vacuum-separated HfO₂ (001) slab containing 6 cation planes and constructed from the tetragonal structure (space group P42/nmc), HF adsorbed on both surfaces at 2 per 25 Å² each, indexed to lattice parameters 3.6, 3.6 and 5.2 Å by one-shot HSE06 on r2SCAN+rVV10 orbitals and geometries (remark: not checked against measurements; it may have no barrier to the lower form; only metastable) → surface energy σ (mean of both faces, relative to the crystal and free HF at 0 K) -0.45 J/m², E − E_ref (ref.: bulk monoclinic P21/c with isolated HF at 0 K) 36.6 meV per cation, adsorption energy per HF relative to the bare film (negative if favorable) -1.414 eV
gaseous ZnMe(OSiH3), name: methyl(siloxo)zinc by ωB97M-V without VV10//ωB97X-D3(BJ) (remark: not checked against measurements) → mean static electronic polarizability volume α′ 9.96 Å3
amorphous Si₃N₄ film surface with NH₂ and NH site densities of 4.3 and 4.3 nm⁻², respectively, reaction N-H* + Hf(NMe2)4 → N-Hf(NMe2)3* + HNMe2 (Hf(NMe2)4 = tetrakis(dimethylamido)hafnium) at a full inhibitor layer of trichloro(propyl)silane (bound by Si(nPr)Cl3 + H* → SiC3H7Cl2* + HCl; 2.6 per nm²), 1.16 nm² periodic slab model by HSE06-D3(BJ)//r2SCAN+rVV10 (remark: not checked against measurements; its edge-sharing tetrahedra may be unusually reactive; one patch of a glass that a learned potential made; the separated products may be too high; the slab has a lower form) → reaction energy from the separated reactants to the separated products 0.06 eV
InGaZnO₄ (amorphous), O atom (of a hydroxyl; neighbours Ga at 1.89 Å (which has 4 O), In at 2.25 Å (6 O); H at 0.987 Å; 0.99 Å from the defect) at interstitial H (charge -1; as a hydroxyl; nearest metals Ga at 2.5 Å, Ga at 2.7 Å, In at 2.8 Å, Ga at 3.2 Å and Zn at 3.2 Å) by LAK on r2SCAN geometries (remark: such values missed their lab check; a learned potential made the glass; it may ionize in a larger cell; metals trap two of the electrons, and in HSE06 such forms are almost never as stable as charge +1; includes a lasting rearrangement of the glass) → ¹⁷O NMR quadrupolar coupling parameter C_Q 5.43 MHz, quadrupole asymmetry parameter η 0.86
4H-carborundum, B_C-V_C, 4H polytype, charge +1, on the C site with 4 Si at 1.89 Å, atom: C with 4 Si at 1.84 to 1.93 Å, 3.1 Å from the defect by r2SCAN ΔSCF (remark: such values missed their lab check) → C 1s core-level shift relative to the same site in the perfect crystal 0.64 eV, C 1s core-level shift with respect to the site-averaged pristine bulk value 0.61 eV, initial-state C 1s binding-energy shift with respect to the corresponding site in the pristine crystal 0.74 eV, final-state term of the C 1s CLS (referenced to the equivalent site in the defect-free bulk) -0.10 eV
gaseous CoCl2Br, name: bromodichlorocobalt by ωB97M-V//ωB97X-D3(BJ) → ground-state spin multiplicity (2S + 1) 5
zinc blende Al0.75Sc0.25N with Gd on 4.17% of the cation sites, stress-free, one quasi-random Al34Sc12Gd2N48 cell by HSE06 on r2SCAN+rVV10 geometries (remark: not checked against measurements) → total energy relative to the wurtzite structure 117.2 meV per formula unit
a-In–Ga–Zn–O with cation ratio In:Ga:Zn = 5:1:6, O atom (of a hydroxyl; neighbours In at 2.10 Å (which has 4 O), In at 2.26 Å (6 O); H at 0.979 Å; 0.98 Å from the defect) at interstitial H (charge +1; as a hydroxyl; nearest metals Zn at 2.5 Å, Zn at 2.6 Å, In at 2.6 Å, In at 2.6 Å and In at 2.8 Å) by r2SCAN with half a core hole (remark: such values missed their lab check; a learned potential made the glass) → O K-edge absorption onset shift relative to the same atom without the defect 1.81 eV, O K-edge absorption centroid shift relative to the same atom without the defect 1.23 eV
α-cristobalite SiO₂(101) with 4.9 single Si-OH groups per nm², reaction O-Mo(NtBu)2(NMe2)* + H → O-Mo(NtBu)2* + HNMe2 (ligand's removal by a hydrogen atom; following O-H* + Mo(NtBu)2(NMe2)2 → O-Mo(NtBu)2(NMe2)* + HNMe2; the grafted Mo is bonded to one O of the surface), 1.63 nm² simulation cell by ωB97M-V//r2SCAN+rVV10 (remark: not checked against measurements) → reaction energy from separated reactants to separated products -0.97 eV, reaction energy to the adsorbed product state, referenced to the separated reactants, before desorption -2.48 eV, energy of desorption of the gaseous product 1.51 eV
dissociative attachment process e + GeHBr₃ → Br + GeHBr₂⁻ in the gas phase by r2SCAN-D4//ωB97X-D3(BJ) (remark: not checked against measurements) → 0 K thermochemical threshold energy 0.23 eV
In-Zn-O in the amorphous phase (In:Zn at. ratio 1:2), In atom (bonded to 4 O and 1 H; to 5 O without the defect; 1.87 Å from the defect) at an O vacancy holding two H (charge +2; as one H on metal and a hydroxyl; the missing O was bonded to 2 In and 2 Zn; nearest metals Zn at 2.0 Å, In at 2.1 Å, In at 2.6 Å, Zn at 3.0 Å and Zn at 3.0 Å) by LAK on r2SCAN geometries (remark: such values missed their lab check, which had only other elements; a learned potential made the glass) → ¹¹⁵In quadrupolar coupling constant C_Q -176 MHz
amorphous In-Ga-Zn oxide (In:Ga:Zn = 4:2:3), O atom (bonded to 1 In and 2 Ga at 1.86 to 2.17 Å), defect-free, quenched sample 2 by HSE06 on r2SCAN geometries (remark: such values missed their lab check; a learned potential made the glass) → ¹⁷O NMR quadrupolar coupling parameter C_Q 4.71 MHz